Calculated properties

| formula | symmetry | system | functional | remark | result |
|---|---|---|---|---|---|
| InBiTa2O8 (indium bismuth tantalum oxide) | P-1 | +0.8% biaxial strain in the (001) plane | HSE | - | lowest ω_opt(Γ) (< 0 if imaginary) 46.98 cm^-1 |
| BaZnAg3 | I4mm | - | GGA-PBEsol | - | V/N 23.0 Å³ per atom |
| ZnTiO3 (zinc titanium oxide) | Cmc21 | +3% uniaxial strain along [010] | r2SCAN+D3(BJ) | - | direction-averaged optical dielectric constant 5.519; direction-averaged n(0) 2.349 |
| ordered Ga0.75Al0.25P0.75As0.25 | Amm2 | - | GGA-PBEsol | - | formation energy from the elements -0.41 eV per atom |
| intermetallic BaMgAg2In | I-4m2 | - | r²SCAN | - | ρλ figure of merit for c-axis transport 26.45 10⁻¹⁶ Ω m² |
| ordered Ta0.5Nb0.5N | P-62m | - | MS2 | doubtful: it includes the strain energy of another functional's geometry | formation energy from the elements -1.23 eV per atom |
| Sr2Co3O5 | Immm | - | HISS | doubtful: it relaxed to a cell whose proportions differ from the given one's by over 8% | max. atomic spin moment m_s 2.635 Bohr magnetons |
| intermetallic MnReRh4Al6 | I4/mmm | - | DFT-LDA | doubtful: it includes the strain energy of another functional's geometry | formation energy from the elements -0.74 eV per atom |